DFT results

Q: What does r2SCAN+rVV10 give for P63/mmc Cd(0001) on P42/mnm SnO2(100) (remark: this method failed a lab check: work of separation)?
A: The work of separation W_sep is 0.794 J/m².

Q: What does HSE06 with r2SCAN's spin-orbit shift give for a bilayer with CF on top of PdSe2?
A: The computed bandgap of PdSe2 is 2.25 eV and the computed bandgap of CF is 4.91 eV.

Task: estimate the r2SCAN+rVV10 result for monoclinic ZnSiO3(100) covered by tetragonal TaO2(110) (remark: this method failed a lab check: work of separation).
Answer: work of separation W_sep 1.10 J/m²

Q: What does r2SCAN+rVV10 with HSE06 band edges give for a cubic InP(110)/hexagonal MoSe2(0001) junction?
A: The valence band step from MoSe2 to InP is -0.121 eV and the conduction band step from MoSe2 to InP is -0.141 eV.